Simulation summary

Calculations on rhombohedral Li$_{2}$TlAsI$_{6}$ (#148) (+1% uniaxial strain along [0001]) with GGA-PBEsol (remark: without LO-TO splitting) yield a top zone-centre optical mode of 251 cm^-1.

With GGA-PBEsol, we obtain for rhombohedral BaMoF$_{6}$ (#148) (remark: without LO-TO splitting) a top zone-centre optical mode of 621 cm^-1.